First-principles data

Crystal	Space group	Case	Theory	Unrelaxed formation energy [eV]
Ba3Al2Sn2	Immm	V_Ba (q = 0) defect, site 4j at 0.5 0 0.18, Ba-rich	DFT-r2SCAN	2.53